At the rev-vdW-DF2//r²SCAN+rVV10 level, the reaction H* → H(g) (desorption of a radical) at a surface As atom on otherwise clean GaAs(001)-c(4×4)β (a neighbouring As bears nothing, the dimer is the middle one of its block, 1.28 nm² cell) (remark: not checked against measurements; includes a rearrangement of the surface; the surface rearranged as it relaxed) shows a desorption energy of 1.71 eV.